Calculations on an ordered monolayer of the phosphonic acid C12H27O3P (R-PO(OH)2 → RPO3* + H2, R = dodecyl) on clean NiAl(110) surface with BEEF-vdW on rev-vdW-DF2 geometries (remark: this kind of calculation missed its lab check; at one density or more, the molecules pull a cation off the surface, and may etch it) yield a surface density that minimises the energy per molecule, of the two values 3.46 and 4.33 of 3.46 molecules/nm². Calculations on an ordered monolayer of the amine C8H19N (R-NH2 → RNH2*, R = octyl) on clean RuAl(110) surface with BEEF-vdW on rev-vdW-DF2 geometries (remark: this kind of calculation missed its lab check; r2SCAN+rVV10's magnetism here may be an artefact) yield a grafting density σ with minimum energy per molecule (σ = 3.19, 3.99 or 5.32) of 3.19 molecules/nm². Calculations on an ordered monolayer of the carboxylic acid C12H25NO2 (R-COOH → RCOO* + H*, R = 11-aminoundecyl, H* on a surface anion) on clean AlN(10-10) surface with r²SCAN+rVV10 on rev-vdW-DF2 geometries (remark: this kind of calculation missed its lab check) yield a grafting density σ with minimum energy per molecule (σ = 2.59, 3.24 or 4.32) of 3.24 molecules/nm². With BEEF-vdW on rev-vdW-DF2 geometries, we obtain for an ordered monolayer of the phosphonic acid C6H6F9O3P (R-PO(OH)2 → RPO3H* + ½ H2, R = 1H,1H,2H,2H-perfluorohexyl) on Ru(0001) (clean surface) (remark: this kind of calculation missed its lab check) a grafting density σ with minimum energy per molecule (σ = 2.27, 2.65 or 3.17) of 3.17 molecules/nm².